Calculated properties

## low-cristobalite SiO2(101) (single-silanol coverage: 4.9 nm⁻²), band of the Si-O stretch of OH bonded to Si (mixed with the motion of the slab's own bonds; bend of OH bonded to Si; the higher in wavenumber of 2 such; one mode per cell), 1.6 nm² cell
HSE06-D3(BJ) results
remark: not checked against measurements
absolute IR intensity A per cell (E-field perpendicular to the surface): 240 km/mol

## H-passivated Si(100)-2×1 surface made up of H–Si–Si–H dimers, band of the rock of CH3 bonded to N (mixed with the rock of CH3 bonded to C; the higher in wavenumber of 2 such; one mode per cell) at the reacting site after the step Si-H* + Hf(NEtMe)4 → Si-NEtMe* + HfH(NEtMe)3, 1.2 nm² cell
GGA-PBEsol results
remark: not checked against measurements; the product may have lower forms
absolute IR intensity A per cell (E-field perpendicular to the surface): 4.5 km/mol

## (0001) face of beta-Si3N4 carrying 6.0 NH2 sites and 6.0 NH sites per nm², band of the antisymmetric Si-H stretch of SiH2 bonded to I and N (one mode per cell) at the reacting site after the step N-H* + SiH2I2 → N-SiH2I* + HI, 1.5 nm² cell
GGA-PBEsol results
remark: not checked against measurements; the product may have lower forms
absolute IR intensity A per cell (E-field perpendicular to the surface): 3.2 km/mol